Simulation summary

GGA-PBEsol predicts that monoclinic titanium nickel palladium silicide (Ti5NiPd2Si8) (Pm) has a formation energy from the elements of -0.6 eV atom⁻¹.
GGA-PBEsol predicts that hexagonal Ge3C (P-6m2) has a formation energy from the elements of 0.6 eV atom⁻¹.
SevenNet-0+D3(BJ) (machine-learned potential) gives orthorhombic ordered Sc0.8In0.2N (Immm) a formation energy from the elements of -1.7 eV atom⁻¹.
LDA predicts that fluorite-type In2Au (remark: doubtful: it includes the strain energy of another functional's geometry) has a formation energy from the elements of -0.2 eV atom⁻¹. Measurements on it find a formation enthalpy of -18 kcal/mol (298.15 K).
r²SCAN predicts that CaPbHf2O6 (Pmm2) (remark: doubtful: it includes the strain energy of another functional's geometry) has a formation energy from the elements of -3.2 eV atom⁻¹.
SevenNet-l3i5 (machine-learned potential) predicts that GaAlInP3 (P3m1) has a formation energy from the elements of -0.4 eV atom⁻¹.
GGA-PBE predicts that orthorhombic Ru3NiGeSi (Pmn21) (remark: doubtful: it includes the strain energy of another functional's geometry) has a formation energy from the elements of -0.2 eV atom⁻¹.
GGA-PBE predicts that cubic Na3SI (Pm-3m) has a formation energy from the elements of -1.2 eV atom⁻¹.
GGA-PBEsol predicts that hexagonal Co-Pd compound CoPd (P-6m2) has a formation energy from the elements of 0.1 eV atom⁻¹.
GGA-PBE gives orthorhombic ordered PdPtCd4Mg0.5Zn1.5 (Fmm2) a formation energy from the elements of -0.2 eV atom⁻¹.
LDA gives Si2CGe (R3m) a formation energy from the elements of 0.3 eV atom⁻¹.
GGA-PBEsol gives tetragonal copper silver indium selenide (CuAgIn2Se4) (I-4) a formation energy from the elements of -0.4 eV atom⁻¹.
GGA-PBEsol gives monoclinic Al4In2P3As3 (Cm) a formation energy from the elements of -0.4 eV atom⁻¹.
PBE+D3(BJ) gives a 2D form of orthorhombic diantimony tritelluride (Sb2Te3) (Pnma) (layer count 1) a formation energy from the elements of 0.0 eV atom⁻¹.
r²SCAN gives Si3Ge3N8 (Pm) (remark: doubtful: it includes the strain energy of another functional's geometry) a formation energy from the elements of -0.7 eV atom⁻¹.
PET-MAD-S 1.6 (machine-learned potential) gives monoclinic Ru-Ir compound RuIr (C2/m) a formation energy from the elements of 0.0 eV atom⁻¹.
SevenNet-l3i5+D3(BJ) (machine-learned potential) gives a 2D form of monoclinic ordered In0.5Ga0.5Se (Pm) (layer count 1) a formation energy from the elements of -0.5 eV atom⁻¹.
PET-MAD-S 1.6 (machine-learned potential) predicts that TiSnS4 (C2/m) (remark: doubtful: it includes the strain energy of another functional's geometry) has a formation energy from the elements of -1.0 eV atom⁻¹.
GGA-PBE gives rhombohedral ordered PbS0.5Se0.5 (R-3m) a formation energy from the elements of -0.6 eV atom⁻¹.
PBE+D3(BJ) predicts that orthorhombic molybdenum rhenium sulfide (MoReS4) (Pmmn) has a formation energy from the elements of -0.7 eV atom⁻¹.
PET-OMAD-S (machine-learned potential) gives rhombohedral ZrHf3CN3 (R3m) a formation energy from the elements of -1.8 eV atom⁻¹.
WC gives cubic ordered Mg0.75Zn0.25Se (P-43m) a formation energy from the elements of -1.1 eV atom⁻¹.
MACE-MPA-0 (machine-learned potential) predicts that tetragonal Mn-Fe-Pt-Ni compound MnFePtNi5 (P4/mmm) has a formation energy from the elements of -0.1 eV atom⁻¹.
GGA-PBE predicts that orthorhombic hafnium tungsten oxide (HfW3O8) (Pmmm) (remark: doubtful: it includes the strain energy of another functional's geometry) has a formation energy from the elements of -2.1 eV atom⁻¹.
LAK gives orthorhombic Al3NPAs (Imm2) (remark: doubtful: it includes the strain energy of another functional's geometry) a formation energy from the elements of -0.7 eV atom⁻¹.
r²SCAN predicts that monoclinic tungsten molybdenum vanadium oxide (WMo2VO8) (Cm) (remark: doubtful: it includes the strain energy of another functional's geometry) has a formation energy from the elements of -2.1 eV atom⁻¹.
revPBE+D3 gives rhombohedral Rb2SeBr3Cl3 (R-3m) (remark: doubtful: it includes the strain energy of another functional's geometry) a formation energy from the elements of -1.3 eV atom⁻¹.
PET-MAD-S 1.6 (machine-learned potential) gives rhombohedral Cd2AsCl (R3m) a formation energy from the elements of -0.5 eV atom⁻¹.
SevenNet-l3i5 (machine-learned potential) predicts that rhombohedral Ta-Nb-Fe compound Ta5NbFe7 (R3m) has a formation energy from the elements of -0.2 eV atom⁻¹.
LAK predicts that InGaAs2 (P3m1) (remark: doubtful: it includes the strain energy of another functional's geometry) has a formation energy from the elements of -0.4 eV atom⁻¹.
SevenNet-l3i5 (machine-learned potential) predicts that HfTiGe2Si2 (C2) has a formation energy from the elements of -0.5 eV atom⁻¹.
WC gives ZnCd3Te3Se (R3m) (remark: doubtful: it includes the strain energy of another functional's geometry) a formation energy from the elements of -0.4 eV atom⁻¹.